Relaxed structures from a DFT study of cleavage through a sheet of Ca on Co sites in the (0001) plane of Co (P63/mmc); 4.78 Ca per nm² or 1 per 4 primitive cells of the plane, neutral cell, cut between atomic planes 1.98 Å apart

They can include metastable forms, forms that only their symmetry keeps from distorting, and reference structures, such as a clean host or a free molecule. Many lattices were held, and may come from another functional. Learned potentials proposed many of the starting structures, and made any amorphous part.

A slab (1 Ca and 31 Co atoms, net moment 49.3 μB), relaxed in PBEsol with the first 8 atoms held:
32
Lattice="4.9146 0 0 2.4573 4.2562 0 0 0 26.4" pbc="T T F"
Co 1.229 0.709 12.203
Co 3.686 0.709 12.203
Co 2.457 2.838 12.203
Co 4.915 2.838 12.203
Co 2.457 1.419 14.188
Co 4.915 1.419 14.188
Co 3.686 3.547 14.188
Co 6.143 3.547 14.188
Co 2.457 1.419 6.295
Co 4.914 1.419 6.295
Co 3.686 3.547 6.296
Co 6.143 3.547 6.295
Co 1.229 0.709 8.223
Co 3.686 0.709 8.227
Co 2.457 2.838 8.223
Co 4.914 2.838 8.223
Co 2.458 1.418 10.234
Co 4.914 1.418 10.234
Co 3.686 3.547 10.236
Co 6.143 3.548 10.234
Co 3.686 0.709 16.144
Co 1.229 0.718 16.173
Co 2.449 2.833 16.173
Co 4.922 2.833 16.173
Co 3.686 3.547 18.112
Co 2.484 1.403 18.163
Co 4.887 1.403 18.163
Co 6.143 3.578 18.163
Co 1.229 0.72 20.03
Co 2.448 2.832 20.03
Co 4.924 2.832 20.03
Ca 3.686 0.709 21.498

A periodic cell of the crystal with a sheet of the guest (CaCo31, net moment 47.7 μB), relaxed in PBEsol with its height free:
{"group": "P-6m2", "cell": {"a": 4.915, "c": 16.197}, "sites": [["Ca", "1d", "1/3", "2/3", 0.5], ["Co", "1c", "1/3", "2/3", 0], ["Co", "2h", "1/3", "2/3", 0.245], ["Co", "2i", "2/3", "1/3", 0.1214], ["Co", "2i", "2/3", "1/3", 0.3781], ["Co", "3j", 0.3331, 0.1666, 0], ["Co", "3k", 0.3271, 0.1635, 0.5], ["Co", "6n", 0.1623, 0.3246, 0.3641], ["Co", "6n", 0.1664, 0.3328, 0.1226], ["Co", "6n", 0.3366, 0.1683, 0.2452]]}
